Calculated properties

r²SCAN run on amorphous InGaZnO4 of low density (4.75 g/cm³), 24 Ga atoms, defect-free, quenched sample 5 (remark: such values missed their lab check; a learned potential made the glass) finished: ⁷¹Ga C_Q magnitude averaged over all sites = 16.8 MHz, site-averaged magnitude of the ⁷¹Ga NMR quadrupolar coupling C_Q (20 sites with 4 O in the first coordination shell) = 17.7 MHz, site-averaged magnitude of the ⁷¹Ga NMR quadrupolar coupling C_Q (4 sites with 5 O in the first coordination shell) = 12.3 MHz